r2SCAN predicts that cubic Li$_3$Nd$_3$W$_2$O$_{12}$ in Ia-3d, cubic has a mean Li on-site force constant of 92 N/m, a mean Nd on-site force constant of 210 N/m, a mean W on-site force constant of 587 N/m and a mean O on-site force constant of 213 N/m.
r2SCAN+U gives tetragonal TaMoO$_4$ in I4$_1$md, tetragonal a mean Ta on-site force constant of 385 N/m, a mean Mo on-site force constant of 377 N/m and a mean O on-site force constant of 215 N/m.
r2SCAN+rVV10 gives orthorhombic zinc hypophosphite in Pmma, orthorhombic a mean Zn on-site force constant of 149 N/m, a mean H on-site force constant of 149 N/m, a mean P on-site force constant of 898 N/m and a mean O on-site force constant of 342 N/m.
r2SCAN+rVV10 predicts that tetragonal thallium gallium telluride in I4/mcm, tetragonal has a mean Tl on-site force constant of 22 N/m, a mean Ga on-site force constant of 116 N/m and a mean Te on-site force constant of 86 N/m.
r2SCAN predicts that NaLi3GeO4 in I41/a has a mean Na on-site force constant of 40 N/m, a mean Li on-site force constant of 85 N/m, a mean Ge on-site force constant of 620 N/m and a mean O on-site force constant of 225 N/m.
r2SCAN+rVV10 predicts that monoclinic Rb$_2$Ge$_2$S$_5$ in C2/c, monoclinic has a mean Rb on-site force constant of 28 N/m, a mean Ge on-site force constant of 274 N/m and a mean S on-site force constant of 135 N/m.
r2SCAN+rVV10 predicts that cubic cesium platinum iodide in Fm-3m, cubic has a mean Cs on-site force constant of 22 N/m, a mean Pt on-site force constant of 238 N/m and a mean I on-site force constant of 61 N/m.
r2SCAN+rVV10 predicts that cubic Ca$_4$P$_2$Te in Fd-3m, cubic has a mean Ca on-site force constant of 81 N/m, a mean P on-site force constant of 104 N/m and a mean Te on-site force constant of 65 N/m.
r2SCAN+U predicts that monoclinic Ba$_3$CrHf$_2$O$_9$ in C2/m, monoclinic has a mean Ba on-site force constant of 118 N/m, a mean Cr on-site force constant of 325 N/m, a mean Hf on-site force constant of 353 N/m and a mean O on-site force constant of 168 N/m.
r2SCAN predicts that tetragonal ThPd$_2$Si$_2$ in I4/mmm, tetragonal has a mean Th on-site force constant of 122 N/m, a mean Pd on-site force constant of 95 N/m and a mean Si on-site force constant of 146 N/m.
r2SCAN+rVV10 gives rhombohedral tetracesium lead hexabromide a mean Cs on-site force constant of 27 N/m, a mean Pb on-site force constant of 68 N/m and a mean Br on-site force constant of 31 N/m.
r2SCAN gives monoclinic ordered Ba$_{0.5}$Ca$_{0.5}$HPO$_4$ in P2$_1$/c, monoclinic a mean Ba on-site force constant of 92 N/m, a mean Ca on-site force constant of 115 N/m, a mean H on-site force constant of 175 N/m, a mean P on-site force constant of 1031 N/m and a mean O on-site force constant of 357 N/m.
r2SCAN+rVV10 predicts that orthorhombic potassium tetrathiomolybdate in Pnma, orthorhombic has a mean K on-site force constant of 25 N/m, a mean Mo on-site force constant of 517 N/m and a mean S on-site force constant of 139 N/m.
r2SCAN gives GaAl4P5 in Imm2 a mean Ga on-site force constant of 166 N/m, a mean Al on-site force constant of 181 N/m and a mean P on-site force constant of 200 N/m.
r2SCAN predicts that PdF3 in P321 has a mean Pd on-site force constant of 424 N/m and a mean F on-site force constant of 102 N/m.
r2SCAN+rVV10 predicts that orthorhombic VSbSe$_3$ in Pnma, orthorhombic has a mean V on-site force constant of 159 N/m, a mean Sb on-site force constant of 113 N/m and a mean Se on-site force constant of 115 N/m.